When Mg2PtGa8 (P4/mmm) is calculated with r²SCAN, the bulk resistivity times mean free path along the axis where the product is largest is 11.3 ×10⁻¹⁶ Ω m². We ran r²SCAN on MgCu3Si2 (Immm) and found that its bulk resistivity times mean free path along the axis where the product is largest is 15.5 ×10⁻¹⁶ Ω m². We ran r²SCAN on CaIr2Si2 (I4/mmm) and found that its bulk resistivity times mean free path along the axis where the product is largest is 19.8 ×10⁻¹⁶ Ω m². We ran r²SCAN on LaMgCdGe2 (I-4m2) and found that its bulk resistivity times mean free path along the axis where the product is largest is 24.2 ×10⁻¹⁶ Ω m². We ran r²SCAN on Pt3Cu2Ag (P-3m1) and found that its bulk resistivity times mean free path along the axis where the product is largest is 17.3 ×10⁻¹⁶ Ω m². When Ta3ZnC2 (P63/mmc) is calculated with r²SCAN, the bulk resistivity times mean free path along the axis where the product is largest is 26.3 ×10⁻¹⁶ Ω m². We ran r²SCAN on Ta4VMo (P4/mmm) and found that its bulk resistivity times mean free path along the axis where the product is largest is 17.0 ×10⁻¹⁶ Ω m². We ran r²SCAN on Zr4Cu3 (I4/mmm) and found that its bulk resistivity times mean free path along the axis where the product is largest is 22.3 ×10⁻¹⁶ Ω m². We ran r²SCAN on Mn2Pd8Zn (C2/m) and found that its bulk resistivity times mean free path along the axis where the product is largest is 23.6 ×10⁻¹⁶ Ω m². We ran r²SCAN on Y2Cu4Zn5 (Immm) and found that its bulk resistivity times mean free path along the axis where the product is largest is 20.4 ×10⁻¹⁶ Ω m². We ran r²SCAN on SrLa2Zn (P4mm) and found that its bulk resistivity times mean free path along the axis where the product is largest is 37.0 ×10⁻¹⁶ Ω m². We ran r²SCAN on GdPd2Si (Pnma) and found that its bulk resistivity times mean free path along the axis where the product is largest is 46.0 ×10⁻¹⁶ Ω m² and its spin polarization P of the electric current is 2 %.